Formula & Symmetry & Theory & Computed band gap [eV] \\
\hline
MgBeSi2N4 & I-4 & HSE06 & 4.6 \\
monoclinic NiTaN$_{2}$ & C2/m & r²SCAN & 0.0 \\
hexagonal BaSr$_{3}$Pt$_{5}$ & P$\bar{6}$2m & r²SCAN & 0.0 \\
CuIn2GeO6 & C2/c & r²SCAN & 1.3 \\
Mg2TcO4 & Imm2 & HSE06 & 3.1 \\
brannerite-type MgV2O6 & C2/m & HSE06 & 4.2 \\
monoclinic Na$_{3}$MoF$_{6}$ & P2$_{1}$/c & HSE06 & 4.4 \\
orthorhombic CoRu$_{2}$S$_{6}$ & Pca2$_{1}$ & r2SCAN+rVV10 & 0.0 \\